DFT results

an O vacancy near the interface of amorphous HfO2 on amorphous In3GaZn2O8, 1.7 Å into the amorphous In3GaZn2O8 from interface 1, at a site bonded to 1 Ga + 2 In + 1 Zn
functional: TASK
remark: one site in one model; a metastable level in HSE06; the glass itself may hold the carrier; the same calculation in HSE06 missed its lab check
Fermi level above the amorphous In3GaZn2O8 VBM at which charge states +1 and 0 have equal formation energy: 0.60 eV

single oxygen vacancy flanked by 2 N that substitute for 2 O, near the interface of amorphous Al2O3 on amorphous In3GaZn2O8, d_int = 0.4 Å (in a-In3GaZn2O8, from interface #1)
functional: HISS
remark: one site in one model; the glass itself may hold the carrier; includes a wider rearrangement of the stack; an unsure charge correction; the same calculation in HSE06 missed its lab check
Fermi level above the amorphous In3GaZn2O8 VBM at which charge states +4 and +1 have equal formation energy: 2.26 eV